Calculations on the reaction OH* + EtOH → OEt* + H2O (surface group's replacement) on α-cristobalite SiO2(101) with a single-silanol surface concentration of 4.9 × 10¹⁴ cm⁻² (1.63 nm² cell) with transition-state theory on HSE06-D3(BJ)//r2SCAN+rVV10 with a CCSD(T) cluster correction (remark: not checked against measurements) yield a log_10 k(300 °C) for barrier crossing by the adsorbed reactant (k in s⁻¹) of -1.3 and a log_10 k(400 °C) for barrier crossing by the adsorbed reactant (k in s⁻¹) of 0.7.